r2SCAN+rVV10 predicts that SrEr2Se4 (Pnma) has a bulk modulus of 60 GPa.